Simulation summary

| Formula | Space group | System | Method | Remark | Result | expt. |
|---|---|---|---|---|---|---|
| Cd$_{2}$Rb$_{2}$SSe$_{2}$ | #12 | (110) surface, 4.1 Å thick layer | GGA-PBEsol | - | calculated band gap 2.10 eV | - |
| ordered In$_{0.5}$Ga$_{0.5}$As$_{0.5}$Sb$_{0.5}$ | #115 | tin-on-arsenic substitution (Sn$_\text{As}$) (next to 4 Ga), substituted fraction x = 1/8 | HSE | doubtful: it includes the strain energy of another functional's geometry | substitution energy 1.22 eV | - |
| Zr3TiMoC5 | Cm | - | PBEsol+DMFT | - | largest lasting moment of a d shell in the paramagnet 0.129 μB; largest instantaneous moment of a d shell 1.742 μB | - |
| CrPbCs$_{2}$Cl$_{6}$ | #87 | antimony-on-lead substitution (Sb$_\text{Pb}$), substituted fraction x = 1/4 | PET-OMat-S (machine-learned potential) | - | substitution energy 1.68 eV | - |
| Bi$_{2}$S$_{3}$ | #2 | - | RS-DDH | - | calculated widest gap near the Fermi level 1.134 eV; calculated gap between filled and empty levels 1.134 eV | Bi2S3 (phase not stated): band gap 1.3 eV (direct, approximate) |
| HgAg$_{2}$GeS$_{2}$Se$_{2}$ | #42 | (110) surface, 5.8 Å thick layer | optPBE-vdW | - | ionization energy 5.91 eV | - |
| PtIn2 | Fm-3m | Cd substituting for Pt, 12.5% Cd | GGA-PBEsol | - | density of states within about 0.4 eV of the Fermi level 0.401 states/eV per atom | - |
| ScCoPtGa | F-43m | - | GGA-PBEsol | without LO-TO splitting | top optical phonon 274 cm-1 | - |
| Hf2TaIr5 | Pbam | - | SevenNet-0 (machine-learned potential) | - | transverse speed of sound in a polycrystal 1.233 km/s; elastic Debye temperature 165.1 K | - |
| Rb2HgGeSe4 | I-4 | (100) surface, 15.5 Å film | r²SCAN | - | surface energy 0.18 J/m2 | - |
| SnFe$_{3}$Ge | - | (10$\bar{1}$1)-oriented film, ~8 Å thick, indexed on the ordered crystal's axes | HSE | - | density of states within about 0.2 eV of the Fermi level 0.299 states/eV per atom; spin polarisation near the Fermi level 2.22 %; largest spin moment on one atom 3.060 μB | - |
| Ti$_{2}$Si$_{3}$ | #69 | neutral silicon-site vacancy (V$_\text{Si}$) (site 1 of 2), simulation box of 30 atoms | HSE | - | density of states within about 0.4 eV of the Fermi level 0.385 states/eV per atom | - |
| ordered Cd$_{0.5}$Zn$_{1.5}$SnO$_{4}$ | #166 | neutral tin-site vacancy (V$_\text{Sn}$), simulation box of 28 atoms | SOGGA11 | - | net spin moment of the cell 4 μB; largest spin moment on one atom 0.635 μB | - |
| Mg6RhAg2 | P-3m1 | (10-10) surface, 8.0 Å film | r²SCAN | - | surface energy 0.98 J/m2 | - |
| Mg2ScSn3 | - | (100) film, about 9 Å thick ({110} on the underlying tetragonal axes) | HISS | - | density of states within about 0.2 eV of the Fermi level 0.444 states/eV per atom | - |
| LaRh3B | Pm-3m | Al substituting for B, 12.5% Al | r²SCAN | - | density of states within about 0.4 eV of the Fermi level 0.588 states/eV per atom | - |
| In$_{2}$ZnMg$_{6}$ | #189 | (10$\bar{1}$0) surface, 21.0 Å thick layer | mBEEF | - | work function 3.98 eV | - |
| Cu$_{3}$ScY$_{2}$ | #123 | (101) surface, 15.9 Å thick layer | r²SCAN | - | work function 3.39 eV | - |
| CuRhMg$_{5}$ | #12 | - | GGA-PBEsol | - | lattice constant a 6.408 Å; lattice constant b 6.389 Å; lattice constant c 6.407 Å; density 3.646 g/cm³; mean distance to the nearest neighbour 2.727 Å; mean distance from Cu to its 12 nearest neighbours 2.991 Å | - |
| Y2Mo2Ge2C | C2/m | - | MACE-MPA-0 (machine-learned potential) | - | lowest optical phonon at the zone centre (negative if imaginary) 90.84 cm⁻¹ | - |
| AlIrTcTa | #216 | (110) surface, 6.5 Å thick layer | rev-vdW-DF2 | - | density of states within about 0.2 eV of the Fermi level 0.775 states/eV per atom | - |
| In2Al10P4Bi3As5 | P1 | - | MACE-MPA-0 (machine-learned potential) | - | energy of formation -0.29 eV/atom | - |
| NbTlNa$_{2}$O$_{4}$ | #121 | - | vdW-DF3-opt1 | - | mean electron mass 0.65 m_e | - |
| NiRu$_{4}$Zr$_{5}$ | #123 | (110) surface, 9.1 Å thick layer | GGA-PBEsol | - | work function 4.19 eV | - |
| Ba2Ga3Al | Fmmm | La substituting for Ba (next to 4 Al and 8 Ga), 1 in 8 | OFR2 | doubtful: it includes the strain energy of another functional's geometry | substitution energy -0.33 eV | - |
| ordered In$_{1.5}$Al$_{2.5}$N$_{3}$P | #156 | neutral indium self-interstitial (In$_\text{i}$), simulation box of 64 atoms | r²SCAN | - | density of states within about 0.4 eV of the Fermi level 0.047 states/eV per atom | - |
| wurtz-stannite HgCu$_{2}$SiS$_{4}$ | - | chromium-on-mercury substitution (Cr$_\text{Hg}$), substituted fraction x = 1/4 | PBEsol+DMFT | - | largest lasting moment of a d shell in the paramagnet 4.518 μB; largest instantaneous moment of a d shell 4.575 μB | - |
| ScAsS | P4/nmm | neutral S-on-As antisite, 48-atom cell | r²SCAN | - | calculated gap between filled and empty levels 0.000 eV | - |
| Rb$_{2}$SbF$_{5}$ | #63 | lead-on-antimony substitution (Pb$_\text{Sb}$), substituted fraction x = 1/4 | HSE | - | calculated widest gap near the Fermi level 4.274 eV; calculated gap between filled and empty levels 1.649 eV; net spin moment of the cell 1 μB; largest spin moment on one atom 0.179 μB | - |
| CrW$_{2}$V$_{5}$ | #139 | nickel-on-chromium substitution (Ni$_\text{Cr}$), substituted fraction x = 1/4 | HSE | - | substitution energy -1.31 eV | - |
| YSc2Hf3Ir6 | Immm | - | r²SCAN | - | mean distance from Y to its 14 nearest neighbours 3.064 Å | - |
| AsTe$_{2}$ | #164 | - | GGA-PBEsol | - | lattice constant a 4.132 Å; lattice constant c 5.480 Å; density 6.765 g/cm³; mean distance to the nearest neighbour 2.907 Å; shortest distance between two atoms 2.907 Å | - |